We ran r2SCAN meta-GGA on a fluorine-for-carbon substitution neighboring an aluminum-for-silicon substitution in 4H-silicon carbide (4H stacking, q = +2, on lattice sites C (4 × Si, d = 1.89 Å) and Si (4 × C, d = 1.89–1.90 Å)) and found that its QTAIM charge of a single Si atom 3.0 Å away from the defect centre is 2.67 e, its QTAIM charge of a single C atom 3.1 Å away from the defect centre is -2.73 e, its QTAIM charge of a single C atom 3.2 Å away from the defect centre is -2.73 e, its mean Bader charge per atom for 2 C atoms lying 3.3 Å from the defect center is -2.72 e, its QTAIM charge of a single C atom 3.4 Å away from the defect centre is -2.74 e and its mean Bader charge per atom for 2 Si atoms lying 3.6 Å from the defect center is 2.75 e.